r2SCAN predicts that Ti8SiC3 (R-3m) has a mean atomic volume of 14.8 A^3/atom.